| formula | symmetry | method | remark | average electron effective mass [m0] |
|---|---|---|---|---|
| cubic IrSrCsH₆ | No. 216 | r²SCAN+SOC | - | 0.91 |
| triclinic CuCs₃F₆ | No. 2 | DFT (PBEsol) | doubtful | 1.92 |
| monoclinic InTl₂Cs₃O₆ | No. 12 | r²SCAN+D4 | - | 0.33 |
| tetragonal HgCd₄S₄Te | No. 119 | r²SCAN+D3(BJ)-ATM | - | 0.10 |
| tetragonal MgCaSr₂O₄ | No. 119 | r²SCAN+D3(BJ) | - | 0.44 |
| tetragonal Li₂NaF₃ | No. 139 | DFT-LDA | - | 0.63 |
| BaGaInS4 | P4/nbm | DFT (PBEsol) | - | 0.41 |
| CsGaSe2 | C2/c | DFT (r2SCAN) | doubtful | 0.69 |
| Ag2SeI4 | I4/m | GFN1-xTB (tight binding) | - | 0.57 |
| tetragonal SrB₂C₂ | No. 140 | DFT (r2SCAN) | - | 0.89 |
| tetragonal Pb₄SSe₂Te | No. 123 | BLYP | - | 0.16 |
| Ca4Si2Se7S | Pm | r²SCAN+D3(BJ) | - | 0.55 |
| cubic AuNa₃O | No. 221 | WC | - | 0.23 |
| orthorhombic Mg₂CdS₂Se | No. 36 | EV93 | - | 0.28 |
| monoclinic SnSc₂SeS₃ | No. 8 | r²SCAN+SOC | - | 0.45 |
| tetragonal Cd₄SbAsBr₂ | No. 82 | optB88-vdW | - | 0.06 |
| ScInAl2N4 | P2/m | DFT (PBEsol) | doubtful | 0.54 |
| cubic PbRuTaLi | No. 216 | WC | - | 0.49 |
| Sr2ZnO3 | Immm | DFT (PBEsol) | - | 0.33 |
| AuBiO2 | C2/m | DFT (r2SCAN) | - | 0.33 |
| MgMnSe2 | Cm | hybrid DFT (HSE06) | not the ground state | 0.17 |
| orthorhombic BaSeS | No. 63 | vdW-DF3-opt1 | - | 0.57 |
| triclinic ordered InTe₀.₅S₂.₅ | No. 1 | revTPSS | - | 1.10 |
| trigonal Mg₃Zn₃Se₅Te | No. 156 | DFT (PBEsol) | - | 0.12 |
| PCl2Br | P1 | TASK | - | 0.52 |
| trigonal Cu₃FrS₂ | No. 164 | DFT (r2SCAN) | - | 0.45 |
| tetragonal Zn₄BeS₅ | No. 119 | DFT (PBEsol) | - | 0.21 |
| orthorhombic MgSrC₄ | No. 65 | SCAN | - | 0.50 |
| rhombohedral Sc₂OSeF₂ | No. 166 | DFT (r2SCAN) | - | 1.28 |
| monoclinic CdK₂SiS₃Te | No. 8 | rev-vdW-DF2 | - | 0.24 |
| triclinic Sn₂LiBr₅ | No. 1 | DFT (PBEsol) | - | 0.39 |
| triclinic GaAlAg₂S₂Te₂ | No. 1 | rev-vdW-DF2 | - | 0.11 |